Computed values

trigonal Cu$_{2}$HfP$_{2}$ (P-3m1, trigonal) | RPA@r2SCAN | enthalpy of formation: -0.64 eV/atom
orthorhombic MgSc$_{2}$O$_{4}$ (Imma, orthorhombic) | r2SCAN+D3(BJ)-ATM | enthalpy of formation: -3.58 eV/atom
rhombohedral In$_{2}$Al$_{5}$As$_{6}$Sb (R3m, rhombohedral) | vdW-DF-cx (remark: doubtful: it includes the strain energy of another functional's geometry) | enthalpy of formation: -0.29 eV/atom
monoclinic CsRbLi$_{4}$I$_{6}$ (C2/m, monoclinic) | hybrid DFT (HSE06) (remark: doubtful: it includes the strain energy of another functional's geometry) | enthalpy of formation: -1.51 eV/atom
tetragonal Ca$_{2}$MgNAs (P4/mmm, tetragonal) | WC | enthalpy of formation: -1.04 eV/atom
monoclinic Ti$_{3}$CuAl$_{2}$ (P2/m, monoclinic) | DFT (r2SCAN) | enthalpy of formation: -0.32 eV/atom
monoclinic ordered Ga$_{0.8}$Al$_{0.2}$P$_{0.4}$Sb$_{0.6}$ (Cm, monoclinic) | TPSS (remark: doubtful: it includes the strain energy of another functional's geometry) | enthalpy of formation: -0.23 eV/atom
tetragonal AlPO$_{4}$ (I-4, tetragonal) | DFT (PBEsol) | enthalpy of formation: -2.73 eV/atom [experiment: AlPO4 (phase not stated): formation enthalpy -1733.8 kJ/mol (single crystal, 298 K)]
tetragonal Cu$_{2}$In (P4/nmm, tetragonal) | hybrid DFT (HSE06) | enthalpy of formation: 0.01 eV/atom [experiment: Cu2In (η, P63/mmc): formation enthalpy -24 kJ/mol, or -0.0829 eV/atom]
trigonal Sn$_{3}$SSe$_{5}$ (P3m1, trigonal) | DFT-LDA | enthalpy of formation: -0.36 eV/atom
RbAgH2Br4 (I222) | MACE-MPA-0 (machine-learned potential) | enthalpy of formation: -0.81 eV/atom
BaCu2P4 (I4/mmm) | hybrid DFT (HSE06) (remark: doubtful: it includes the strain energy of another functional's geometry) | enthalpy of formation: -0.49 eV/atom
Mg3Sb2O8 (R-3m) | DFT (PBEsol) | enthalpy of formation: -1.94 eV/atom
trigonal TiPtS$_{4}$ (P-3m1, trigonal) | rVV10 | enthalpy of formation: -0.94 eV/atom
YCuS2 (P2/m) | WC (remark: doubtful: it includes the strain energy of another functional's geometry) | enthalpy of formation: -1.45 eV/atom
tetragonal HfTiSn (I4mm, tetragonal) | r2SCAN+SOC | enthalpy of formation: -0.33 eV/atom
triclinic AsS$_{5}$F (P1, triclinic) | DFT-LDA (remark: doubtful: it includes the strain energy of another functional's geometry) | enthalpy of formation: -0.44 eV/atom
hexagonal Y$_{2}$NS (P6$_{3}$/mmc, hexagonal) | DFT (PBEsol) | enthalpy of formation: -1.99 eV/atom
orthorhombic WRu$_{2}$Cu (Ama2, orthorhombic) | DFT (PBEsol) | enthalpy of formation: 0.09 eV/atom
hexagonal CaYPd$_{4}$Zn$_{2}$ (P-6m2, hexagonal) | hybrid DFT (HSE06) (remark: doubtful: it includes the strain energy of another functional's geometry) | enthalpy of formation: -0.84 eV/atom
CuGePS (R3m) | hybrid DFT (HSE06) | enthalpy of formation: -0.30 eV/atom
Rb2Na4Ag2SO3 (Pm) | DFT (PBEsol) | enthalpy of formation: -0.94 eV/atom
orthorhombic FeGa (Cmcm, orthorhombic) | BEEF-vdW (remark: not the ground state) | enthalpy of formation: 0.02 eV/atom
hexagonal Ir$_{2}$Si (P-62m, hexagonal) | PET-OMat-S (machine-learned potential) | enthalpy of formation: -0.34 eV/atom
cubic CrFeCoSi (F-43m, cubic) | MACE-MPA-0 (machine-learned potential) | enthalpy of formation: -0.28 eV/atom
trigonal V$_{2}$Ru (P-3m1, trigonal) | PET-OMat-S (machine-learned potential) | enthalpy of formation: -0.30 eV/atom
triclinic Ti$_{5}$Mo (P-1, triclinic) | optB88-vdW (remark: doubtful: it includes the strain energy of another functional's geometry) | enthalpy of formation: -0.04 eV/atom
tetragonal BaRu$_{2}$Sb$_{2}$ (I4/mmm, tetragonal) | DFT (PBEsol) | enthalpy of formation: -0.42 eV/atom
MgCN2 (I-42d) | DFT-LDA (remark: doubtful: it includes the strain energy of another functional's geometry) | enthalpy of formation: -0.68 eV/atom [experiment: MgCN2 (R-3m): formation enthalpy -61 kcal/mol (298 K)]
monoclinic La$_{3}$SbBiAs (C2/c, monoclinic) | DFT (PBEsol) | enthalpy of formation: -1.26 eV/atom
tetragonal IrCuZnAl (I-4m2, tetragonal) | optPBE-vdW | enthalpy of formation: -0.39 eV/atom
Pb3Hf2SnO9 (P3m1) | DFT-LDA (remark: doubtful: it includes the strain energy of another functional's geometry) | enthalpy of formation: -2.57 eV/atom